DFT results

Crystal & Symmetry & Method & V/N [Å³ per atom] \\
\hline
Mg5Cu4Ag & P4/mmm & r2SCAN & 15.8 \\
BaZnIn$_{2}$Ge & Imm2 & r2SCAN & 26.1 \\
NiFe$_{3}$Cr$_{2}$(PO$_{4}$)$_{6}$ & P1 & r²SCAN+U & 11.7 \\
Pt$_{2}$AuIn & P4/mmm & r2SCAN & 16.8 \\
SrSbO$_{3}$ & P2$_{1}$/c & r2SCAN & 14.3 \\
CrV4Se8 & F-43m & r2SCAN & 21.2 \\
TiTaO4 & P21/c & r²SCAN+U & 11.4 \\
Sr$_{2}$FeSbO$_{6}$ & C2/m & r²SCAN+U & 12.5 \\
LaAcMgO$_{4}$ & Cmcm & r2SCAN & 14.1 \\
Rb3Pb2Br5Cl2 & I4/mmm & r²SCAN+rVV10 & 39.9 \\
V$_{5}$WAl$_{2}$ & Pbam & r2SCAN & 14.0 \\
Ac2NCl3 & Ibam & r²SCAN+rVV10 & 26.4 \\